DFT results

formula, space group, system, theory, remark, result
Bi3SeS3, P21/m, -, optB86b-vdW, -, density of states within about 0.4 eV of the Fermi level 0.285 states/eV per atom
MnAl, Pm-3m, "(110) surface, 18.5 Å film", LDA (VWN), -, net magnetic moment 1.16 μB/atom
Zr8Pd5Pt3Sn2Ge2Si4, Cm, -, r²SCAN+rVV10, -, volume 19.4 Å³/atom
Pb3Sn3S4Se2, P3m1, "neutral Pb-on-Se antisite (next to 6 Sn), 36-atom cell, from the pure elements", DFT-PBEsol, -, formation energy 2.41 eV
Zr3IrRh2Zn3, P-62m, -, DFT (r2SCAN), -, lattice constant a 7.232 Å; lattice constant c 3.325 Å; density 9.569 g/cm³; mean distance to the nearest neighbour 2.665 Å; shortest distance between two atoms 2.586 Å
In3Ga3P4Sb2, P1, "neutral Sb on the Ga site (SbGa) (next to 1 In, 1 P and 2 Sb), 36-atom cell", hybrid DFT (HSE06), -, density of states within about 0.4 eV of the Fermi level 0.025 states/eV per atom
Ca3Cu2Mn2As4, P-3m1, "Bi on the As site (BiAs) (3-fold site), 1 in 12", DFT (r2SCAN), -, substitution energy 1.37 eV
MnPd2O6, P-31m, "sheet, 1 layer", hybrid DFT (HSE06), -, net magnetic moment 0.33 μB/atom
MnRe3Al2, Amm2, -, DFT-PBEsol, doubtful: it relaxed to a cell whose proportions differ from the given one's by over 8%, bulk modulus 257 GPa
Au6CuAl2, Fmmm, "(001) surface, 12.4 Å film", PET-OMat-S (machine-learned potential), -, surface energy 0.89 J/m2
TaNb5C6, P-3m1, "Si on the C site (SiC) (site 3 of 3), 1 in 24", DFT (r2SCAN), -, density of states within about 0.4 eV of the Fermi level 0.336 states/eV per atom
Ca2Ir2GaSi, P4mm, "Na on the Ca site (NaCa) (8-fold site), 1 in 8", DFT (r2SCAN), -, density of states within about 0.4 eV of the Fermi level 0.345 states/eV per atom
MgCN2, R-3m, "Rh substituting for Mg, 1 in 16", DFT-PBEsol, -, net spin moment of the cell 1 μB; largest spin moment on one atom 0.533 μB
ZrTiN, Pmn21, "(100) surface, 4.7 Å film", DFT-PBEsol, -, computed band gap 0.00 eV
Cs2MnBr6, -, "(111)-oriented slab, about 12 Å thick (on the ordered crystal's own axes), with K for the outermost Cs", DFT (r2SCAN), -, net magnetic moment 0.33 μB/atom
YGeS, P4/nmm, "(101) surface, 10.3 Å film", hybrid DFT (HSE06), doubtful: it includes the strain energy of another functional's geometry, surface energy 0.84 J/m2
Ga5AlAsSb5, P3m1, "Ge on the Ga site (GeGa) (site 2 of 5), 1 in 15", DFT (LDA), -, computed gap between filled and empty levels 0.000 eV
Ga6Al2As7Sb, Pmm2, "neutral As vacancy defect (VAs) (site 2 of 4), 32-atom cell, from the pure elements", hybrid DFT (HSE06), doubtful: it includes the strain energy of another functional's geometry, formation energy 4.19 eV
MnCu2Ga, P4/mmm, "neutral Cu on the Ga site (CuGa), 32-atom cell", PBEsol+DMFT, -, largest lasting moment of a d shell in the paramagnet 3.214 μB; largest instantaneous moment of a d shell 3.414 μB
Rb2PdH6, Fm-3m, -, DD-PBE0, -, computed widest gap near the Fermi level 6.078 eV; computed gap between filled and empty levels 6.078 eV
Co4Ga3Sn, R-3m, "Al on the Sn site (AlSn), 1 in 4", r²SCAN+rVV10, doubtful, substitution energy -1.52 eV
iron tetranitride (FeN4), P-1, "(110) surface, 7.1 Å film", DFT (LDA), doubtful: it includes the strain energy of another functional's geometry, surface energy 2.55 J/m2
Ba2Ta2O7, Cmcm, "Sr on the Ba site (SrBa) (12-fold site), 1 in 8", DFT (r2SCAN), -, substitution energy -0.07 eV
Mn2Fe5Ni7, P4/mmm, -, DFT-PBEsol, -, density of states within about 0.4 eV of the Fermi level 1.034 states/eV per atom; spin polarisation near the Fermi level 5.17 %; shear modulus (Hill average) 111.8 GPa; Young's modulus (Hill average) 284.1 GPa; elastic constant C11 400.6 GPa; elastic constant C12 44.17 GPa
Cr3CAs, Cmcm, -, DFT (r2SCAN), not the ground state, density of states within about 0.2 eV of the Fermi level 0.623 states/eV per atom; spin polarisation near the Fermi level 29.35 %; largest spin moment on one atom 1.958 μB
SnGeBi4Te8, P2/m, "isolated sheet, 2 layers", r²SCAN+rVV10, -, computed smallest direct gap 0.879 eV
Ti2Ni2Cu2InAl, P-4m2, "neutral Ti vacancy defect (VTi) (8-fold site), 32-atom cell, from the pure elements", SG4, doubtful: it includes the strain energy of another functional's geometry, formation energy 2.02 eV
SnGe2Te3, P3m1, "neutral Ge vacancy defect (VGe) (site 1 of 2), 24-atom cell, from the pure elements", mBEEF, doubtful: it includes the strain energy of another functional's geometry, formation energy 0.06 eV
BaMgPt2Zn, I-4m2, "Au on the Pt site (AuPt), 1 in 10", hybrid DFT (HSE06), -, substitution energy 0.55 eV
Sc2Ir3Zn, P-3m1, "(10-10) surface, 11.5 Å film", r²SCAN+SOC, -, density of states within about 0.2 eV of the Fermi level 0.466 states/eV per atom
Sr2PtH6, Cmce, -, TASK, -, computed smallest direct gap 2.090 eV
Mg2Sn2GeO8, C2/m, "(100) surface, 5.0 Å film", DFT-PBEsol, -, surface energy 0.60 J/m2